## cubic Sc6Zr2C6NH (space group Fm-3m), spin-orbit: if heavy
r²SCAN with the coupling to phonons results
Sommerfeld constant from r2SCAN with any spin-orbit coupling correction included: 15.61 mJ/(mol K²)

## trigonal Rb3KBa2Cu2 (space group P3m1), spin-orbit: if heavy
r²SCAN with the coupling to phonons results
Sommerfeld constant from r2SCAN with any spin-orbit coupling correction included: 17.94 mJ/(mol K²)

## rhombohedral calcium subnitride (Ca2N) (space group R-3m)
r²SCAN with the coupling to phonons results
Sommerfeld constant from r2SCAN with any spin-orbit coupling correction included: 2.05 mJ/(mol K²)

## monoclinic La4Sn5Ge2 (space group P2/m)
Eliashberg theory (on r²SCAN's linear response, with PBEsol's spin-orbit correction) results
Sommerfeld constant from r2SCAN with any spin-orbit coupling correction included: 13.59 mJ/(mol K²)
superconducting transition temperature from anisotropic Eliashberg theory in r2SCAN, including any correction for spin-orbit coupling: 0.4 K
total EPC strength: 0.44
superconducting T_c within the isotropic approximation to Eliashberg theory: 0.3 K
clean-limit λ_L (r2SCAN, SOC-corrected where applicable): 79 nm
coherence length ξ of the defect-free superconductor from r2SCAN, with any correction for spin-orbit interaction: 1522 nm

## cubic V6GeAs (space group Pm-3), spin-orbit: if heavy
r²SCAN with the coupling to phonons results
Sommerfeld constant from r2SCAN with any spin-orbit coupling correction included: 32.85 mJ/(mol K²)

## tetragonal Mo2CuIn8 (space group P4/mmm), spin-orbit: if heavy
r²SCAN with the coupling to phonons results
Sommerfeld constant from r2SCAN with any spin-orbit coupling correction included: 7.44 mJ/(mol K²)

## rhombohedral Nb2B2C (space group R-3m), spin-orbit: if heavy
r²SCAN with the coupling to phonons results
Sommerfeld constant from r2SCAN with any spin-orbit coupling correction included: 7.25 mJ/(mol K²)

## orthorhombic NaC6 (space group Pmmm), spin-orbit: if heavy
r²SCAN with the coupling to phonons results
Sommerfeld constant from r2SCAN with any spin-orbit coupling correction included: 8.34 mJ/(mol K²)